crystal, space group, theory, result
CrNb₃Ta₄, "P4/mmm, #123", r²SCAN, Fermi-level density of states g(E_F) in the presence of SOC 1.20 per eV per atom; cohesive energy with SOC 6.52 eV/atom
Ba₆Sb₂AsSe, "P2₁/c, #14", r2SCAN+rVV10, Fermi-level density of states g(E_F) in the presence of SOC 0.33 per eV per atom
Zn₂CuHf, "Cmcm, #63", r²SCAN, Fermi-level density of states g(E_F) in the presence of SOC 0.56 per eV per atom; cohesive energy with SOC 3.41 eV/atom
Hf4CuN2, Cmcm, r²SCAN, Fermi-level density of states g(E_F) in the presence of SOC 0.36 per eV per atom; cohesive energy with SOC 6.60 eV/atom